{"formula": "Sc6Sn2Si", "sg": "P-62m, hexagonal", "xc": "HSE06", "D(E) averaged from about 0.2 eV below to about 0.2 eV above EF [states/eV per atom]": 0.714}
{"formula": "Ag8Al", "sg": "I4/mmm", "case": "(100) surface, 17.1 Å film", "xc": "GGA-PBEsol", "remark": "doubtful", "D(E) averaged from about 0.2 eV below to about 0.2 eV above EF [states/eV per atom]": 0.266}
{"formula": "CaHfIr", "sg": "P4/nmm, tetragonal", "xc": "GGA-PBEsol", "D(E) averaged from about 0.2 eV below to about 0.2 eV above EF [states/eV per atom]": 1.044, "G_Hill [GPa]": 19.58, "VRH-averaged elastic modulus E [GPa]": 54.05, "C11 [GPa]": 121.9, "C12 [GPa]": 72.26, "C13 [GPa]": 57.59}
{"formula": "BaZnSi", "sg": "P6_3/mmc, hexagonal", "xc": "r²SCAN", "D(E) averaged from about 0.2 eV below to about 0.2 eV above EF [states/eV per atom]": 0.235}
{"formula": "FeCo5Zn2", "sg": "I4/mmm, tetragonal", "case": "(100)-oriented surface, thickness t = 7.9 Å", "xc": "GGA-PBEsol", "D(E) averaged from about 0.2 eV below to about 0.2 eV above EF [states/eV per atom]": 0.996, "spin polarisation near the Fermi level [%]": -65.88, "largest atomic spin magnetic moment [μB]": 2.826}
{"formula": "TiNbCN", "sg": "I4_1md, tetragonal", "case": "(110)-oriented surface, thickness t = 9.2 Å", "xc": "r2SCAN+SOC", "D(E) averaged from about 0.2 eV below to about 0.2 eV above EF [states/eV per atom]": 0.289}
{"formula": "Zr2InN", "sg": "R-3m, rhombohedral", "case": "(11-20)-oriented surface, thickness t = 8.1 Å", "xc": "HSE12s", "D(E) averaged from about 0.2 eV below to about 0.2 eV above EF [states/eV per atom]": 0.497}
{"formula": "Mo3CrC4", "sg": "Imm2", "case": "(100) surface, 5.7 Å film", "xc": "GGA-PBEsol", "D(E) averaged from about 0.2 eV below to about 0.2 eV above EF [states/eV per atom]": 0.602}
{"formula": "YbZnSn", "sg": "P6_3mc, hexagonal", "case": "(10-10)-oriented surface, thickness t = 11.9 Å", "xc": "optPBE-vdW", "remark": "doubtful", "D(E) averaged from about 0.2 eV below to about 0.2 eV above EF [states/eV per atom]": 0.465}
{"formula": "SrFeCoSi2", "case": "(100)-oriented film, with a thickness of about 12 Å", "xc": "r²SCAN", "remark": "doubtful", "D(E) averaged from about 0.2 eV below to about 0.2 eV above EF [states/eV per atom]": 0.432, "spin polarisation near the Fermi level [%]": -12.04, "largest atomic spin magnetic moment [μB]": 2.266}
{"formula": "TaRhNiZn", "sg": "I-4m2, tetragonal", "case": "(100)-oriented surface, thickness t = 3.9 Å", "xc": "r2SCAN+rVV10", "D(E) averaged from about 0.2 eV below to about 0.2 eV above EF [states/eV per atom]": 0.562}
{"formula": "BaSrPdAl", "sg": "R3m, rhombohedral", "case": "(11-20)-oriented surface, thickness t = 8.8 Å", "xc": "r2SCAN+D3(BJ)", "D(E) averaged from about 0.2 eV below to about 0.2 eV above EF [states/eV per atom]": 0.907}
{"formula": "CrIrCo2", "sg": "Cmcm", "case": "(001) surface, 4.0 Å film", "xc": "GGA-PBEsol", "remark": "doubtful", "D(E) averaged from about 0.2 eV below to about 0.2 eV above EF [states/eV per atom]": 1.221, "spin polarisation near the Fermi level [%]": -36.68, "largest atomic spin magnetic moment [μB]": 1.630}
{"formula": "Ta2CN", "sg": "P3m1, trigonal", "xc": "GGA-PBEsol", "D(E) averaged from about 0.2 eV below to about 0.2 eV above EF [states/eV per atom]": 0.604, "⟨vF⟩ [10⁵ m/s]": 3.634}
{"formula": "Hf4SiP", "sg": "P4/mcc, tetragonal", "case": "(101)-oriented surface, thickness t = 6.0 Å", "xc": "BLYP", "D(E) averaged from about 0.2 eV below to about 0.2 eV above EF [states/eV per atom]": 0.827}
{"formula": "HfZr2MoC4", "sg": "R3m, rhombohedral", "case": "(11-20)-oriented surface, thickness t = 6.5 Å", "xc": "GGA-PBEsol", "D(E) averaged from about 0.2 eV below to about 0.2 eV above EF [states/eV per atom]": 0.388}